Calculated properties

Task: estimate the PBEsol result for orthorhombic CaAuO2 (Cmmm, No. 65).
Answer: volume 13.6 Å³/atom